{"formula": "trigonal Cd3Zn3S5Se", "sg": "#156", "xc": "GLLB-SC", "hole effective mass mh* harmonically averaged over directions [m_0]": 0.438}
{"formula": "monoclinic SbAlN2", "sg": "#8", "xc": "DFT-LDA", "computed energy band gap [eV]": 1.1}
{"formula": "hexagonal RuCrCN", "sg": "#186", "case": "at 7.5 GPa", "xc": "r2SCAN+rVV10", "volume [Å³/atom]": 9}
{"formula": "trigonal NbPb2CGe2", "sg": "#156", "xc": "PET-OMat-S (machine-learned potential)", "formation enthalpy [eV atom⁻¹]": 0.7}
{"formula": "cubic TiSnO4", "sg": "#216", "xc": "rigid-ion Morse (force field)", "volume [Å³/atom]": 26}
{"formula": "tetragonal CoPt3Ni2Si3", "sg": "#119", "xc": "r2SCAN meta-GGA", "formation enthalpy [eV atom⁻¹]": -0.1}
{"formula": "monoclinic YAlO3", "sg": "#12", "xc": "MACE-MPA-0+D3(BJ) (machine-learned potential)", "remark": "without LO-TO splitting", "maximum zone-center phonon frequency (no LO-TO splitting) [cm-1]": 749}
{"formula": "monoclinic Cu2InGaO4", "sg": "#10", "case": "-3% uniaxial strain along [100], other dimensions held", "xc": "revPBE+D3(BJ)", "strain energy [meV/atom]": 7.411, "uniaxial stress (tension positive) [GPa]": -6.433}
{"formula": "FePtNi6", "sg": "Cmcm", "case": "+0.75% biaxial strain in the (010) plane", "xc": "EAM (force field)", "strain energy [meV/atom]": 1.307, "average in-plane normal stress (+ tensile, − compressive) [GPa]": 2.489}
{"formula": "trigonal Li3AgMn2F12", "sg": "#147", "xc": "PBE+U", "magnetization M [μB/atom]": 0.3}
{"formula": "monoclinic In3Ga2AlP6", "sg": "#8", "case": "+2.25% biaxial strain in the (001) plane", "xc": "DFT-LDA", "computed energy band gap [eV]": 0.8}
{"formula": "tetragonal AgCuAu", "sg": "#107", "xc": "DFT (PBE)", "volume [Å³/atom]": 16}